| Formula | Space group | Case | Functional | Remark | Result | experiment |
|---|---|---|---|---|---|---|
| Ba₄MgCdBi₄ intermetallic | No. 8 | - | GGA-PBEsol | - | shear modulus (Hill average) 15.48 GPa; Young's modulus (Hill average) 39.41 GPa; highest zone-centre vibration of the computed cell 216.4 cm⁻¹; energy of mixing from Ba2MgBi2 and Ba2CdBi2 in the Cmc21 structure 0.260 meV/atom; Poisson's ratio (Hill average) 0.273; longitudinal speed of sound in a polycrystal 2.754 km/s | - |
| rhombohedral aluminum carbide | - | - | PET-OMAD-S (machine-learned potential) | - | mean lattice thermal conductivity at 300 K 21.31 W/(m K); lattice thermal conductivity across the c axis at 300 K 22.26 W/(m K); lattice thermal conductivity along the c axis at 300 K 19.42 W/(m K); mean lattice thermal conductivity at 300 K with a single isotope of each element 21.36 W/(m K) | - |
| WRu₂ intermetallic | No. 2 | - | MACE-MPA-0 (machine-learned potential) | doubtful | energy of formation 0.14 eV per atom | - |
| ScRbSbH | No. 156 | - | DFT-LDA | - | computed band gap 1.74 eV | - |
| Ta₂CSb | No. 194 | - | HSE | - | energy of formation -0.42 eV per atom | - |
| wurtzite magnesium selenide | No. 186 | (0001) in-plane biaxial strain of +2%, no out-of-plane cell relaxation | GW (G₀W₀@r2SCAN) | - | computed band gap 4.22 eV | unstrained MgSe (zinc blende, F-43m): band gap 4.05 eV (300 K) |
| beryllium sulfide | No. 136 | - | PET-MAD-S 1.6 (machine-learned potential) | - | mean lattice thermal conductivity at 300 K 75.42 W/(m K); lattice thermal conductivity across the c axis at 300 K 60.70 W/(m K); lattice thermal conductivity along the c axis at 300 K 104.8 W/(m K); mean lattice thermal conductivity at 300 K with a single isotope of each element 79.38 W/(m K) | - |
| calcium zirconium antimonide (CaZrSb) | No. 129 | - | PET-OMat-S (machine-learned potential) | without LO-TO splitting | top optical phonon 221 cm⁻¹ | - |